DFT results

## reaction Ru(cyclo[C(C(CH3)2)CHCHC(CH3)CHCH])(chd)* → Ru(chd)* + cyclo[C(C(CH3)2)CHCHC(CH3)CHCH]* on Ru(10-11), chd: 1,3-cyclohexadiene
rev-vdW-DF2 results
remark: close to its periodic image, so may depend on the cell's size
Ru–C distance in the transition state, breaking bond: 3.10 angstrom
magnitude of the imaginary vibrational wavenumber at the saddle point, slab kept rigid: 90 cm^-1
q<sub>Bader</sub>(ads) at the TS: -0.44 e
ZPE correction to the forward barrier: 0.13 eV